Calculated properties

LuNaPo2 (R-3m) / PBEsol / θD^el: 155.8 K
CuCs5Sb2 (R-3m) / PBEsol / θD^el: 98.84 K
HfSiC2 (P63mc) / PBEsol / θD^el: 393.9 K
silver indium ditelluride (R3m) / PET-MAD-S 1.6 (machine-learned potential) / θD^el: 133.9 K [measured: AgInTe2 (chalcopyrite, I-42d): Debye temperature 156 K (calorimetric, 0 K value, low-temperature specific heat)]
K5H4Cl (Immm) / SOGGA / θD^el: 288.8 K
Al5P2AsBi2 (I-4m2) / HISS / θD^el: 337.0 K
ZnLi2SiS4 (Pmn21) / PBEsol / θD^el: 343.4 K
YCoH6 (R-3m) / vdW-DF2 / θD^el: 554.1 K
Y2LiC3O9F (P-6m2) / PBEsol / θD^el: 526.6 K
Ba2N2Br (C2/c) / PBEsol / θD^el: 229.6 K
Be2MgSe3 (Cc) / PBEsol / θD^el: 354.2 K
In2LuRbI6 (R3) / r2SCAN / θD^el: 59.53 K
AlHfC2 (P4/mmm) / PBEsol / θD^el: 543.2 K
Sr6SSe3Te2 (C2/m) / PET-OMAD-S+D3(BJ) (machine-learned potential) / θD^el: 253.0 K
TiSi5C6 (R3) / GFN1-xTB (tight binding) / θD^el: 826.2 K
Rb2PdCl3Br (Amm2) / PET-MAD-S 1.6+D3(BJ) (machine-learned potential) / θD^el: 171.3 K